BiAsO4 (I41/a) was studied in r2SCAN (remark: doubtful: two programs disagree under PBEsol), where its shortest As nearest-neighbour distance equals 1.701 Å and its largest As–ligand distance in the first coordination shell equals 1.701 Å.